DFT results

When VCsI3 [P6_3/mmc] is calculated with SCAN+rVV10 (remark: not the ground state), the heat of formation is -1.4 eV atom⁻¹.

When HfGa2MgO6 [R3] (uniaxial [11-20] strain of +1.2%) is calculated with r2SCANh+SOC, the calculated smallest direct gap is 5.254 eV.

When Cu3Au3Ti2ZrHf3 [Cmm2] (+2.4% axial strain along [001] at fixed cross-section) is calculated with HISS, the calculated VBM–CBM gap is 0.0 eV.

We ran rVV10 on B2Cl3I3 [P-6] and found that its incompressibility is 8 GPa.